Computed values

r2SCAN predicts that Li₂Pb₂Te₃ in R-3m has an εs of 109.0. r²SCAN+rVV10, from the Fermi surface predicts that Sr3Hg6Cd5Te2 in R-3m has an average Drude plasma frequency of 4.33 eV. HSE06 gives RbCuTe in Pnma a calculated E_gap of 1.33 eV. r2SCAN gives CsNbO₂F₂ in P31m a mean refractive index change per unit pressure of 24.27 10⁻³ per GPa, a max. stress optical coefficient (SOC) of 24.5 per TPa, a maximum M2 (longitudinal acoustic mode) of 71.9 10⁻¹⁵ s³/kg and a maximum Brillouin figure of merit n⁷p²/(ρv) of 739.6 10⁻⁹ m² s/kg. r²SCAN+rVV10 gives BeAl2Te4 in I-42m a calculated min. direct gap of 2.10 eV. r2SCAN predicts that NbP in P6₃/mmc has an E_f of -1.03 eV/atom. r²SCAN+rVV10 predicts that In₃SeS₂ in Cm has a heavier-carrier mean m* of 0.39 mₑ. HSE06 predicts that K₂O₂ in Cmce has a calculated E_gap of 4.12 eV.